{"compound": "SiH₂Br₂ + AlH₃ → SiH₃Br + AlH₂Br (gas-phase ligand exchange)", "method": "r²SCAN-D4//ωB97X-D3(BJ)", "remark": "not checked against measurements", "activation enthalpy at 298 K relative to the separated reactants on the singlet surface [kJ mol⁻¹]": -14.8}
{"compound": "gas-phase reaction Ta(CH₃)₂Cl₃ + HCl → Ta(CH₃)Cl₄ + CH₄", "method": "CCSD(T)//ωB97X-D3(BJ)", "remark": "the same calculation in ωB97M-V missed its lab check on activation energies; its basis overbinds saddles with such heavy atoms, so the barrier is probably too low", "activation enthalpy at 298 K relative to the separated reactants on the singlet surface [kJ mol⁻¹]": 28.9}
{"compound": "the gas-phase ligand exchange Nb(N(CH3)2)5 + Si2H6 → NbH(N(CH3)2)4 + CH3N(CH3)SiH2SiH3", "method": "r²SCAN-D4//ωB97X-D3(BJ)", "remark": "not checked against measurements", "activation enthalpy at 298 K relative to the separated reactants on the singlet surface [kJ mol⁻¹]": 50.0}
{"compound": "the gas-phase protolysis RuCp2 + PH3 → Ru(PH2)Cp + CpH", "method": "ωB97M-V//ωB97X-D3(BJ)", "remark": "this method missed its lab check on activation energies; the saddle lies below the separated products", "activation enthalpy at 298 K relative to the separated reactants on the singlet surface [kJ mol⁻¹]": 206.8}